Simulation summary

| formula | space group | system | experimental value | functional | remark | result |
|---|---|---|---|---|---|---|
| OsSbP | Pmn2$_{1}$ | - | - | SevenNet-l3i5 (machine-learned potential) | - | volume 18.2 Å³ per atom |
| Fe-Pt-Ni compound FePt$_{2}$Ni | P4/mmm | under biaxial strain of -1.5% in the (001) plane | - | r2SCAN | - | volume 13.3 Å³ per atom |
| AuS$_{2}$Cl | C222$_{1}$ | -0.5% [100] uniaxial strain | - | TASK | - | hole effective mass (harmonic mean over directions) 1.479 m₀ |
| Co-Pd-Fe compound Co$_{3}$Pd$_{2}$Fe$_{3}$ | P3m1 | - | - | r2SCAN | - | calculated band gap E$_{g}$ 0.00 eV |
| C2HCl5 | Pnma | - | - | LDA | - | electron band mass 2.12 m₀ |
| Ca-Ni-Pd-Ga compound CaNi$_{2}$Pd$_{2}$Ga$_{6}$ | Amm2 | - | - | HISS | - | calculated band gap E$_{g}$ 0.00 eV |
| Nb-In-Ga compound Nb$_{6}$InGa | Pm$\bar{3}$ | +2.4% [111] uniaxial strain | - | r2SCAN | - | lattice parameter a 5.244 Å; density ρ 8.552 g/cm3; ⟨d$_{NN}$⟩ 2.640 Å; average transverse strain -0.900 % |
| Sn$_{3}$SeTe$_{2}$ | P$\bar{3}$m1 | - | - | r2SCAN | - | density ρ 6.258 g/cm3; ⟨d$_{NN}$⟩ 3.104 Å; lattice parameter a 4.428 Å; cell parameter along the c axis 10.79 Å; average Sn-site bond length (6 nearest neighbors) 3.127 Å |
| GaYI$_{2}$Cl$_{2}$ | P$\bar{1}$ | under biaxial strain of +1% in the (001) plane | - | HSE06 | - | calculated band gap E$_{g}$ 2.54 eV |
| V$_{2}$MoSe$_{6}$ (vanadium molybdenum selenide) | P$\bar{1}$ | C2/m configuration | - | r²SCAN+D3(BJ) | - | D(E) averaged from about 0.4 eV below to about 0.4 eV above E$_{F}$ 0.403 states/eV per atom |
| BiSb$_{3}$S$_{3}$ | R$\bar{3}$m | +2% biaxial strain in (0001), no Poisson relaxation | - | rVV10 | - | D(E) averaged from about 0.4 eV below to about 0.4 eV above E$_{F}$ 0.125 states/eV per atom; strain-induced change in total energy 8.009 meV per atom; mean in-plane stress σ$_{∥}$ (positive = tensile) 2.192 GPa |
| MnZnS$_{2}$ (manganese zinc sulfide) | P3m1 | spin-unpolarized | - | r2SCAN | - | volume 17.5 Å³ per atom |
| NiAs-type AlAs | - | +2% [0001] uniaxial strain | unstrained AlAs (F-43m): band gap 2.16 eV (298 K) | HSE06 | - | calculated band gap E$_{g}$ 0.00 eV |
| La$_{2}$ZnPtO$_{6}$ (lanthanum zinc platinum oxide) | C2/m | - | - | MACE-MPA-0 (machine-learned potential) | - | Debye temperature Θ$_{D}$ from the average sound velocity 281.2 K |
| Cu-Au-Sn compound CuAuSn$_{8}$ | C222 | - | - | PET-OMat-S (machine-learned potential) | - | volume 25.6 Å³ per atom |
| Zn$_{3}$In$_{2}$Se$_{6}$ (zinc indium selenide) | R3 | uniaxial [11$\bar{2}$0] strain of +2.25%, laterally clamped | - | HSE06 | - | calculated minimum direct energy gap 1.856 eV; hole effective mass (harmonic mean over directions) 0.409 m₀; strain-induced change in total energy 2.626 meV per atom; uniaxial stress (tension positive) 1.504 GPa |
| CaCuO2 | Cmmm | +1.5% biaxial strain in the (010) plane | - | r²SCAN+D3(BJ) | - | D(E) averaged from about 0.2 eV below to about 0.2 eV above E$_{F}$ 0.271 states/eV per atom; strain-induced change in total energy 4.662 meV per atom; mean in-plane stress σ$_{∥}$ (positive = tensile) 4.245 GPa |
| Cu$_{2}$MnSnS$_{4}$ (copper manganese tin sulfide) | Fmm2 | - | - | HISS | - | volume 20.7 Å³ per atom |
| W$_{2}$MoCo$_{2}$Si$_{4}$ (tungsten molybdenum cobalt silicide) | P3m1 | - | - | PBEsol | without LO-TO splitting | highest optical phonon frequency at Γ 366 cm^-1 |
| Mg2Sc6O | Fm-3m | -1.5% biaxial strain in the (110) plane | - | SCAN+rVV10 | - | D(E) averaged from about 0.2 eV below to about 0.2 eV above E$_{F}$ 0.942 states/eV per atom; strain-induced change in total energy 5.072 meV per atom; mean in-plane stress σ$_{∥}$ (positive = tensile) -2.073 GPa |
| V-Cr-Ru compound V$_{5}$CrRu$_{4}$ | P4/mmm | - | - | rev-vdW-DF2 | - | D(E) averaged from about 0.2 eV below to about 0.2 eV above E$_{F}$ 1.234 states/eV per atom |
| C$_{28}$H$_{24}$N$_{2}$O$_{4}$S$_{4}$ | P$\bar{1}$ | - | - | r²SCAN+D3(BJ) | - | calculated band gap E$_{g}$ 1.26 eV |
| La-Cu-Ga compound LaCuGa$_{3}$ | I4mm | uniaxial [110] strain of +2%, laterally clamped | - | MACE-MPA-0 (machine-learned potential) | - | strain-induced change in total energy 2.639 meV per atom; uniaxial stress (tension positive) 2.103 GPa |
| InB$_{3}$N$_{4}$ | Amm2 | - | - | PET-OMat-S (machine-learned potential) | - | Voigt–Reuss–Hill shear modulus 72.86 GPa; modulus of elasticity (Hill average) 191.2 GPa; Voigt-Reuss-Hill Poisson ratio ν$_{VRH}$ 0.312; polycrystalline longitudinal sound velocity 7.967 km/s; aggregate shear-wave velocity V$_{S}$ 4.165 km/s; Debye temperature Θ$_{D}$ from the average sound velocity 642.9 K |
| Co$_{8}$Ru$_{4}$W$_{2}$MoNb | I4mm | - | - | PBEsol+DMFT | - | calculated band gap E$_{g}$ 0.00 eV |
| Co-Ni-Cu compound CoNi$_{5}$Cu$_{10}$ | Cmmm | - | - | TM | - | D(E) averaged from about 0.4 eV below to about 0.4 eV above E$_{F}$ 0.941 states/eV per atom; spin polarization near the Fermi level -29.37 %; highest spin magnetic moment among all atomic sites 1.766 Bohr magnetons |
| TiSnPtTe$_{6}$ (titanium tin platinum telluride) | Cm | - | - | r²SCAN+rVV10 | - | minimum first-shell coordination distance d$_{min}$ of Sn 2.892 Å; maximum first-shell Sn–neighbour separation r$_{max}$ 2.960 Å |
| Nb$_{4}$TaC$_{5}$ (niobium tantalum carbide) | I4/m | - | - | PET-OMat-S (machine-learned potential) | - | C$_{44}$ 124.1 GPa; Voigt-Reuss-Hill Poisson ratio ν$_{VRH}$ 0.269; polycrystalline longitudinal sound velocity 7.503 km/s; aggregate shear-wave velocity V$_{S}$ 4.220 km/s; Debye temperature Θ$_{D}$ from the average sound velocity 621.3 K |
| Sc-Ni compound Sc$_{2}$Ni$_{3}$ | Cmce | - | - | r²SCAN+rVV10 | - | formation energy per atom -0.43 eV/atom |
| Ba-Zn-Cd compound Ba$_{2}$Zn$_{7}$Cd | P$\bar{4}$m2 | - | - | SCAN | - | D(E) averaged from about 0.2 eV below to about 0.2 eV above E$_{F}$ 0.656 states/eV per atom |
| V-Cr compound V$_{3}$Cr$_{5}$ | Im$\bar{3}$m | - | - | PET-OMat-S (machine-learned potential) | - | formation energy per atom -0.07 eV/atom |
| Mn-Pd compound MnPd$_{8}$ | I4/mmm | - | - | HSE06 | - | total magnetic moment per atom 0.81 μB per atom |